Simulation summary

RPBE//rev-vdW-DF2 predicts that adsorbed HI on the aluminum-terminated (001) surface of θ-phase CuAl2 precovered by 19.2 hydrogen atoms per square nanometer (supercell area of 1.46 nm²) (remark: the same calculation in rev-vdW-DF2 missed its lab check on clean surfaces; the surface itself rearranges) has an adsorption energy (negative if bound) of 0.10 eV.
HSE06-D3//r2SCAN+rVV10 predicts that O3 adsorbed on a β-Si3N4(10-10) surface terminated with 4.5 NH2 nm⁻² and 4.5 NH nm⁻² (intact molecule, surface coverage 0.76 nm^-2) (remark: not checked against measurements; the gap nearly closes, so it's sensitive to the cell and method; at best metastable, as a reacted form is lower in r2SCAN+rVV10) has an adsorption energy (negative if bound) of -0.23 eV.
rev-vdW-DF2 predicts that Ti(C6H6)2 adsorbed on Si-terminated C54-TiSi2(111) precovered with 8.8 Cl per nm² (1.82 nm² cell) (remark: this method missed its lab check on clean surfaces; the surface itself rearranges; an adsorbed state may be short-lived; the layer has a lower arrangement that the search missed; may include a further rebuilding of the surface) has an adsorption energy (negative if bound) of -1.32 eV.
r2SCAN+rVV10//rev-vdW-DF2 predicts that Si2H6 adsorbed on the Si-terminated NiSi2(111) surface pre-covered by 9.5 Cl nm⁻² (supercell area of 1.15 nm²) (remark: the same calculation in rev-vdW-DF2 missed its lab check on clean surfaces; the surface itself rearranges) has an adsorption energy (negative if bound) of -0.25 eV and a change in adsorption energy from the clean surface (positive if weaker) of 0.10 eV.
rev-vdW-DF2 predicts that CH3CH(CH3)CH3(ads) on NiAl(100) with Al termination (remark: this method missed its lab check) has an adsorption energy (negative if bound) of -0.38 eV and a formation energy (against CH4(g) and H2(g)) of 1.52 eV.
HSE06-D3//r2SCAN+rVV10 gives ClF3 at the mono-Cl-terminated Si(111) surface, one Cl per topmost Si (intact molecule, surface coverage 0.87 nm^-2) (remark: not checked against measurements; at best metastable, as a reacted form is lower in r2SCAN+rVV10) an adsorption energy (negative if bound) of -0.18 eV.
rev-vdW-DF2 gives HCHO on Mo(110) in the presence of preadsorbed EtCp (2.3 ligands/nm²) (supercell area of 1.75 nm²) (remark: this method missed its lab check on clean surfaces) an adsorption energy (negative if bound) of -2.35 eV.
HSE06-D3//r2SCAN+rVV10 predicts that α-cristobalite SiO2(101) with 4.9 Cl per nm² and adsorbed O2 (intact molecule, surface coverage 0.61 nm^-2) (remark: not checked against measurements) has an adsorption energy (negative if bound) of -0.09 eV.